* SrZnV(PO4)2 (P-1): r²SCAN+U net spin moment 0.00 μB per atom
* vanadium selenide (VSe2) (R3m, no. 160): r²SCAN+rVV10 net spin moment 0.00 μB per atom